DFT results

Calculations on La4AlCl3 in Pm-3m with linear response in PBEsol yield an electron-phonon coupling λ of 0.46. Calculations on B2CPt2Th in I4/mmm with linear response in PBEsol yield an electron-phonon coupling λ of 0.85.